First-principles data

According to r²SCAN+rVV10, a (112)-oriented surface of PbSe2 (space group I4/mcm) (top layer Se, then Pb2Se2) has a surface energy of 0.39 J/m².